DFT results

* IrAsTe in Pca2$_{1}$, #29, -2.25% uniaxial strain along [010], other dimensions held: PET-MAD-S 1.6 (machine-learned potential) E$_{strained}$ − E$_{unstrained}$ 8.379 meV atom⁻¹, axial stress under uniaxial loading (tensile positive) -6.180 GPa
* VWMoMn in P4$_{2}$/mmc, #131, -0.5% uniaxial strain along [001]: MACE-MPA-0 (machine-learned potential) E$_{strained}$ − E$_{unstrained}$ 0.386 meV atom⁻¹, axial stress under uniaxial loading (tensile positive) -1.726 GPa
* In$_{2}$Ga$_{3}$P$_{4}$Sb in R3m, #160, -3% uniaxial strain along [11-20]: r2SCAN E$_{strained}$ − E$_{unstrained}$ 7.341 meV atom⁻¹, axial stress under uniaxial loading (tensile positive) -3.253 GPa
* KNbO3 in Pm-3m, +3% uniaxial strain along [001], other dimensions held: vdW-DF-C09 E$_{strained}$ − E$_{unstrained}$ 13.56 meV atom⁻¹, axial stress under uniaxial loading (tensile positive) 10.91 GPa
* Pb$_{2}$ZrSnO$_{6}$ in Pmm2, #25, +1% biaxial strain in the (001) plane: SevenNet-l3i5+D3(BJ) (machine-learned potential) E$_{strained}$ − E$_{unstrained}$ 2.239 meV atom⁻¹, average in-plane normal stress (+ tensile, − compressive) 2.455 GPa
* BaVMnP$_{2}$ in I-4m2, #119, -0.75% biaxial strain in the (001) plane: SevenNet-l3i5 (machine-learned potential) E$_{strained}$ − E$_{unstrained}$ 0.732 meV atom⁻¹, average in-plane normal stress (+ tensile, − compressive) -0.820 GPa
* CdHg$_{4}$SeTe$_{4}$ in Imm2, #44, -2% biaxial strain in the (001) plane: PBEsol E$_{strained}$ − E$_{unstrained}$ 3.380 meV atom⁻¹, average in-plane normal stress (+ tensile, − compressive) -0.826 GPa
* Cs2InF5 in P4/mmm, -1.5% biaxial strain in the (001) plane: r2SCAN E$_{strained}$ − E$_{unstrained}$ 1.919 meV atom⁻¹, average in-plane normal stress (+ tensile, − compressive) -0.532 GPa
* neptunium disilicide in C2/c, #15, +1.2% uniaxial strain along [010]: MACE-MPA-0 (machine-learned potential) E$_{strained}$ − E$_{unstrained}$ 1.462 meV atom⁻¹, axial stress under uniaxial loading (tensile positive) 2.102 GPa
* tetradymite-type Bi$_{2}$Se$_{2}$Te, +3% biaxial strain in the (11-20) plane: r2SCAN+D3(BJ) E$_{strained}$ − E$_{unstrained}$ 9.692 meV atom⁻¹, average in-plane normal stress (+ tensile, − compressive) 1.574 GPa
* Zr$_{4}$TaN$_{4}$ in I4/m, #87, +2% biaxial strain in the (001) plane: PET-OMat-S (machine-learned potential) E$_{strained}$ − E$_{unstrained}$ 14.33 meV atom⁻¹, average in-plane normal stress (+ tensile, − compressive) 8.359 GPa
* n = 2 Ruddlesden–Popper Sr$_{3}$Ti$_{2}$O$_{7}$, -4.5% biaxial strain in the (110) plane, other dimensions held: PET-OMat-S+D3(BJ) (machine-learned potential) E$_{strained}$ − E$_{unstrained}$ 66.66 meV atom⁻¹, average in-plane normal stress (+ tensile, − compressive) -20.55 GPa
* Pd3S in Cmcm, +2% biaxial strain in the (010) plane: MACE-MPA-0 (machine-learned potential) E$_{strained}$ − E$_{unstrained}$ 5.108 meV atom⁻¹, average in-plane normal stress (+ tensile, − compressive) 2.465 GPa
* beta-Li3TaO4 in C2/c, +2% uniaxial strain along [001], other dimensions held: PBEsol E$_{strained}$ − E$_{unstrained}$ 2.039 meV atom⁻¹, axial stress under uniaxial loading (tensile positive) 4.011 GPa
* neptunium(III) bromide in P6$_{3}$/m, #176, +0.8% biaxial strain in the (0001) plane: CHGNet 0.3.0 (machine-learned potential) (remark: doubtful: it relaxed to a cell whose proportions differ from the given one's by over 8%) E$_{strained}$ − E$_{unstrained}$ 0.181 meV atom⁻¹, average in-plane normal stress (+ tensile, − compressive) 0.103 GPa
* PdCu$_{4}$ in P4$_{2}$/m, #84, +2.4% biaxial strain in the (001) plane, other dimensions held: PET-MAD-S 1.6 (machine-learned potential) E$_{strained}$ − E$_{unstrained}$ 11.19 meV atom⁻¹, average in-plane normal stress (+ tensile, − compressive) 5.881 GPa
* CdHg$_{4}$Se$_{5}$ in I-4, #82, -4.5% biaxial strain in the (001) plane, other dimensions held: PET-MAD-S 1.6+D3(BJ) (machine-learned potential) E$_{strained}$ − E$_{unstrained}$ 36.25 meV atom⁻¹, average in-plane normal stress (+ tensile, − compressive) -4.426 GPa
* fcc metallic silver, -1.5% biaxial strain in the (111) plane: MACE-MPA-0 (machine-learned potential) E$_{strained}$ − E$_{unstrained}$ 4.091 meV atom⁻¹, average in-plane normal stress (+ tensile, − compressive) -2.536 GPa
* AsTe in Fm-3m, #225, +1.2% shear strain between [001] and [110]: SCAN (remark: doubtful: the k-mesh, or the interpolation on it, may be too coarse) E$_{strained}$ − E$_{unstrained}$ 0.012 meV atom⁻¹, shear component of the stress tensor 0.092 GPa
* Fe4Co2PdNi in P4mm, +2% uniaxial strain along [110]: MACE-MPA-0 (machine-learned potential) (remark: doubtful: it relaxed to a cell whose proportions differ from the given one's by over 8%) E$_{strained}$ − E$_{unstrained}$ 1.625 meV atom⁻¹, axial stress under uniaxial loading (tensile positive) 2.200 GPa
* PbSi$_{6}$CGe$_{6}$ in Cm, #8, +0.5% biaxial strain in the (001) plane: PBEsol E$_{strained}$ − E$_{unstrained}$ 0.527 meV atom⁻¹, average in-plane normal stress (+ tensile, − compressive) 0.866 GPa
* diiron silicide in P-3m1, #164, +0.8% uniaxial strain along [0001]: SevenNet-l3i5 (machine-learned potential) E$_{strained}$ − E$_{unstrained}$ 0.682 meV atom⁻¹, axial stress under uniaxial loading (tensile positive) 2.477 GPa
* Li$_{4}$UO$_{5}$ in I4/m, #87, +0.75% biaxial strain in the (001) plane: PBEsol E$_{strained}$ − E$_{unstrained}$ 0.528 meV atom⁻¹, average in-plane normal stress (+ tensile, − compressive) 1.129 GPa
* Sn3Ge2Si7 in P3m1, +2% biaxial strain in the (11-20) plane: PBEsol E$_{strained}$ − E$_{unstrained}$ 8.552 meV atom⁻¹, average in-plane normal stress (+ tensile, − compressive) 2.850 GPa